First-principles data

* one tungsten atom incorporated on the silicon sublattice of Ti$_5$Si$_3$ at 5.1 Å below the Si/Ti-terminated (0001) face: rev-vdW-DF2 (remark: run without spin, though it may be magnetic) height of W above the clean surface's top atoms -5.09 Å, displacement of W from the lattice site 0.20 Å, distance from W to the nearest Ti 2.59 Å, distance from W to the nearest Si 2.77 Å, Bader charge of W -1.51 e, largest displacement of a host atom 0.17 Å